Simulation summary

Task: estimate the DFT-HSE06 result for rhombohedral perovskite rubidium germanium bromide.
Answer: theoretical minimum direct energy gap 1.83 eV

Task: estimate the r2SCAN+U+rVV10 result for monoclinic NbCrCl6 (C2).
Answer: ρ_calc 2.99 g/cc and energy relative to competing phases 70 meV/atom